Within r²SCAN+rVV10, TmInSnBr6 [P312] is found to have a minimum Tm–Br interatomic distance of 2.76 Å, a minimum Sn–Br interatomic distance of 2.96 Å and a minimum In–Br interatomic distance of 3.24 Å.
Within DFT (r2SCAN), MgRh2Bi [I4/mmm] is found to have a minimum Mg–Rh interatomic distance of 2.81 Å and a minimum Rh–Bi interatomic distance of 2.81 Å.
LiAuBr4 [P2_1/c] was studied in r²SCAN+rVV10, where its minimum Au–Br interatomic distance equals 2.46 Å and its minimum Li–Br interatomic distance equals 2.75 Å.
Na3PtF7 [Cm] was studied in DFT (r2SCAN), where its minimum Pt–F interatomic distance equals 1.94 Å and its minimum Na–F interatomic distance equals 2.09 Å.
Within DFT (r2SCAN), Ba8PtAu2Zn [P2/m] is found to have a minimum Ba–Pt interatomic distance of 3.13 Å, a minimum Ba–Au interatomic distance of 3.28 Å and a minimum Ba–Zn interatomic distance of 3.36 Å.
HfNiAu [I4mm] was studied in DFT (r2SCAN), where its minimum Hf–Ni interatomic distance equals 2.70 Å and its minimum Hf–Au interatomic distance equals 2.75 Å.
Within DFT (r2SCAN), Ca2Cu4ZnGa3 [P-4m2] is found to have a minimum Cu–Ga interatomic distance of 2.42 Å, a minimum Cu–Zn interatomic distance of 2.46 Å and a minimum Ca–Ga interatomic distance of 3.21 Å.
Within DFT (r2SCAN), Zr3CoNiRhAl3 [P-6] is found to have a minimum Ni–Al interatomic distance of 2.43 Å, a minimum Zr–Co interatomic distance of 2.69 Å and a minimum Rh–Al interatomic distance of 2.70 Å.
Within DFT (r2SCAN), CaCuAs [P6_3/mmc] is found to have a minimum Cu–As interatomic distance of 2.40 Å and a minimum Ca–Cu interatomic distance of 3.12 Å.
Within DFT (r2SCAN), Co2Ni [P-3m1] is found to have a minimum Co–Co interatomic distance of 2.45 Å and a minimum Ni–Ni interatomic distance of 2.46 Å.
K2TlBi [Pbcm] was studied in r²SCAN+rVV10, where its minimum Tl–Bi interatomic distance equals 3.14 Å and its minimum K–Bi interatomic distance equals 3.55 Å.
Within DFT (r2SCAN), Y12Co5Ag [Immm] is found to have a minimum Co–Co interatomic distance of 2.16 Å, a minimum Y–Co interatomic distance of 2.77 Å and a minimum Y–Ag interatomic distance of 3.34 Å.
LaTaN3 [P1] was studied in DFT (r2SCAN), where its minimum N–N interatomic distance equals 1.43 Å, its minimum Ta–N interatomic distance equals 1.92 Å and its minimum La–N interatomic distance equals 2.53 Å.
Within r²SCAN+U+rVV10, RbNpVBr6 [P-31c] is found to have a minimum V–Br interatomic distance of 2.66 Å, a minimum Np–Br interatomic distance of 2.89 Å and a minimum Rb–Br interatomic distance of 3.36 Å.
Tl2PdI4 [P4/mmm] was studied in r²SCAN+rVV10, where its minimum Pd–I interatomic distance equals 2.63 Å and its minimum Tl–I interatomic distance equals 3.57 Å.
PbAuCl3 [P2_1/c] was studied in r²SCAN+rVV10, where its minimum Au–Cl interatomic distance equals 2.30 Å and its minimum Pb–Cl interatomic distance equals 2.79 Å.
Ba2CuAgAs2 [P-6m2] was studied in r²SCAN+rVV10, where its minimum Ag–As interatomic distance equals 2.59 Å, its minimum Cu–As interatomic distance equals 2.59 Å and its minimum Ba–Cu interatomic distance equals 3.42 Å.
Mg4GaSn [C2/m] was studied in DFT (r2SCAN), where its minimum Mg–Mg interatomic distance equals 3.02 Å, its minimum Mg–Ga interatomic distance equals 3.03 Å and its minimum Mg–Sn interatomic distance equals 3.10 Å.
Within DFT (r2SCAN), BaSrHfZrO6 [P2_1] is found to have a minimum Hf–O interatomic distance of 2.06 Å, a minimum Zr–O interatomic distance of 2.07 Å, a minimum Sr–O interatomic distance of 2.57 Å and a minimum Ba–O interatomic distance of 2.72 Å.
KNaAgF6 [C2] was studied in DFT (r2SCAN), where its minimum Ag–F interatomic distance equals 1.93 Å, its minimum Na–F interatomic distance equals 2.23 Å and its minimum K–F interatomic distance equals 2.61 Å.
Within r²SCAN+rVV10, Pb2Zr3S8 [C2/m] is found to have a minimum Zr–S interatomic distance of 2.49 Å and a minimum Pb–S interatomic distance of 2.85 Å.
Within DFT (r2SCAN), Ca3Au2Al7 [R-3m] is found to have a minimum Au–Al interatomic distance of 2.65 Å, a minimum Al–Al interatomic distance of 2.76 Å, a minimum Ca–Au interatomic distance of 3.24 Å and a minimum Ca–Al interatomic distance of 3.27 Å.
Within DFT (r2SCAN), BaAl2Ge2 [I4/mmm] is found to have a minimum Al–Ge interatomic distance of 2.67 Å and a minimum Ba–Ge interatomic distance of 3.50 Å.
Mg2Ni3In2 [R-3m] was studied in DFT (r2SCAN), where its minimum Mg–Ni interatomic distance equals 2.55 Å and its minimum Ni–In interatomic distance equals 2.62 Å.